Computed values

## Ga2Al4P3As3 [P3m1]
PET-MAD-S 1.6 (machine-learned potential) results
V/N: 21.7 Å³ per atom

## CsNaCrCl6 [P312, No. 149]
HSE06 results
formation energy: -1.40 eV/atom

## HfZr2NiRu2 [I4mm, No. 107]
SevenNet-l3i5 (machine-learned potential) results
V/N: 17.2 Å³ per atom

## ScTlS2 [R-3m]
PBEsol results
V/N: 22.3 Å³ per atom